Computed values

Crystal	Symmetry	Functional	Result
PbAgF6	P-1	r2SCAN	formation energy per atom -1.78 eV/atom
Al2CoSi	P4_2/mnm	PBE	formation energy per atom -0.29 eV/atom
RhTaGe	Pnma	PBEsol	net magnetization 0.00 μB per atom
In2AgAsTe2	I-4m2	r2SCAN+rVV10	cell volume per atom 31.6 Å3/atom
V6Ir6Be2Ge5	P3m1	r2SCAN	formation energy per atom -0.51 eV/atom
CrZnRb4Se4	Cmme	PBE	ρ 3.82 g/cc; energy relative to competing phases 58 meV per atom; crystal binding energy relative to isolated atoms 2.78 eV/atom
VP2O7	P2_1/m	PBE	largest atom-resolved magnetic moment 0.78 μB; μ0M 0.11 T; lowest energy among non-FM spin configurations, referenced to FM 1 meV per magnetic atom
ZrLi2S3	C2/m	r2SCAN	ρ 3.07 g/cc; energy relative to competing phases 24 meV per atom; crystal binding energy relative to isolated atoms 4.66 eV/atom